Calculated properties

Within r2SCAN, Rh_{Ti} in cubic RuTi (Pm3̄m) (remark: not checked against measurements) is found to have a Rh impurity formation energy, referenced to bulk Rh and bulk Ti of 2.67 eV.
Within r2SCAN, zinc blende ZnO with Na on 8.33% of the cation sites and Al on 8.33% of the cation sites (stress-free, one quasi-random Zn40Na4Al4O48 cell) (remark: not checked against measurements) is found to have a relative energy with respect to the wurtzite phase of 0.8 meV per formula unit.
Randomly placed interstitial O atoms in CoSi (P213) (6.2 per 100 lattice sites, begun with parallel moments, atoms at rest, averaged over directions) was studied in r2SCAN + Kubo-Greenwood on PBEsol geometries (remark: not checked against measurements; unreliable and perhaps mostly an artifact, as the method gives even the perfect crystal a sizable resistivity; the host has few or slow carriers, so it may be off severalfold; this functional tends to overestimate metals' moments), where its ρ_0↑ (↑ = spin parallel to the starting moments) equals 860 uOhm cm and its residual resistivity ρ_↓ of the spin channel antiparallel to the initial magnetic moments equals 1500 uOhm cm.
Within ωB97M-V/SMD//B3LYP-D4, the first transition state in the aqueous cleavage of the Si-O bond of Si(OH)3-OB(OH)3⁻ (a cluster model of borosilicate glass) by water (helped by NH3) (3 further explicit waters, etchant at 1 mol/L, associative path; at this point: Si-O forms and H transfer) is found to have a Wiberg bond index of the Si–O bond to the leaving group of 0.60, an intrinsic atomic orbital (IAO) charge on the Si center of 1.84 e, an IAO charge on the leaving O of -0.90 e and a WBI of the forming Si–O bond of 0.39.